Simulation summary

At the DFT-r2SCAN level, tetragonal Fe6GeSn [P4/mmm] (constrained to the Fe6GaGe lattice) shows a calculated energy band gap of 0.0 eV.
At the TASK level, orthorhombic elemental selenium (Se) [C2221] (-3% uniaxial deformation along [010], cell otherwise fixed) shows a m_h* (harmonic average over directions) of 0.820 m_0. Experimentally, unstrained Se (trigonal, P3121) has a hole mass of 1.4 m_e (density-of-states).
At the DFT-PBEsol level, rhombohedral AlInS3 [R3c] ((0001) plane strained biaxially by -1%) shows an energy difference ΔE with respect to the unstrained lattice of 2.379 meV/atom and a half-trace of the in-plane stress tensor (compression negative) of -1.937 GPa.
According to SevenNet-0 (machine-learned potential), hexagonal InNV2 [P63/mmc] has a bulk modulus B of 114 GPa.
At the DFT-HSE06 level, trigonal As4Ba3Cu2Mg2 [P-3m1] (under uniaxial strain of +2% in the [11-20] direction) shows a lattice parameter a of 4.431 Å, a length of lattice vector c of 16.80 Å, a density of 5.099 g/cm^3, an avg. NN distance r_NN of 2.810 Å, a shortest bond length from Mg to its first coordination sphere of 2.682 Å and a distance from Mg to its farthest first-shell neighbor of 2.706 Å.
According to HSE06+D3(BJ), monoclinic C5H4N2O2 [P21/m] (under 4 GPa pressure) has a calculated smallest valence-to-conduction band gap at the same k-point of 4.189 eV.
According to PET-MAD-S 1.6 (machine-learned potential), orthorhombic Rh3Zn [Imm2] ((100) plane strained biaxially by -1.5%) has an energy difference ΔE with respect to the unstrained lattice of 7.565 meV/atom and a half-trace of the in-plane stress tensor (compression negative) of -6.056 GPa.
According to DFT-r2SCAN, monoclinic CN2Sc6 [C2/m] has a calculated energy band gap of 0.0 eV.
At the DFT-PBEsol level, cubic perovskite CaO3V (constrained to the SrVO3 lattice) shows an average DOS within approximately ±0.2 eV of the Fermi level of 0.324 states/eV per atom.
According to DFT-PBEsol, LiHfRhGe [F-43m] has a conduction-band effective mass of 0.59 m_0.
At the DFT-HSE06 level, hexagonal OSc3 [P6322] (+1.5% (0001) biaxial strain, out-of-plane dimension fixed) shows a calculated energy band gap of 0.0 eV.
According to rigid-ion Morse (force field), scheelite zirconium orthogermanate (shear strain of +2.25% between the [100] and [001] directions) has an energy difference ΔE with respect to the unstrained lattice of 1.488 meV/atom and a tangential stress of 2.003 GPa.
According to PET-OMat-S (machine-learned potential), Sn4Se3Te [Cmmm] (-2.4% biaxial strain in the (010) plane) has an energy difference ΔE with respect to the unstrained lattice of 13.38 meV/atom and a half-trace of the in-plane stress tensor (compression negative) of -3.327 GPa.
According to DFT-r2SCAN, orthorhombic B2FeW [Pnma] (under uniaxial strain of +2% in the [001] direction) has a calculated energy band gap of 0.0 eV.
At the DFT (LDA) level, hexagonal AsNbNi [P-62m] shows a bulk modulus B of 218 GPa.
At the rVV10 level, orthorhombic BrO2U [Cmcm] (under uniaxial strain of +2.4% in the [100] direction) (remark: doubtful: the gap is so narrow that the bands may be crossed or inverted) shows a calculated energy band gap of 0.0 eV.
At the DFT-r2SCAN level, cubic BaCaNbO6Ta [F-43m] (under uniaxial strain of +1% in the [001] direction) shows a calculated energy band gap of 0.0 eV.
According to DFT (LDA), orthorhombic HfO8TiZr2 [C222] ((010) plane strained biaxially by +3%) has an energy difference ΔE with respect to the unstrained lattice of 20.75 meV/atom and a half-trace of the in-plane stress tensor (compression negative) of 8.411 GPa.
According to rVV10, rhombohedral C3H12InN [R3m] (remark: doubtful) has a conduction-band effective mass of 1.75 m_0.
At the DFT-HSE06 level, monoclinic BiIn4P2Sb [Pm] (Pm ordering, 83% unlike pairs) shows a calculated energy band gap of 0.0 eV.
According to DFT-HSE06, SrSnSb2O8 [C2/m] (remark: doubtful) has a m_h* (harmonic average over directions) of 2.468 m_0.
At the DFT (LDA) level, orthorhombic diarsenic tritelluride (As2Te3) [Pnma] shows a calculated energy band gap of 0.2 eV. As measured, As2Te3 (C2/m) has a band gap of 1.0 eV (298 K).
At the DD-RSH-CAM level, rhombohedral AuF6Rb [R-3] ((0001) plane strained biaxially by +1%) shows a calculated smallest valence-to-conduction band gap at the same k-point of 8.654 eV.
According to HSE06+D3(BJ), rhombohedral GeS6SnZn2 [R3] has a calculated smallest valence-to-conduction band gap at the same k-point of 2.114 eV.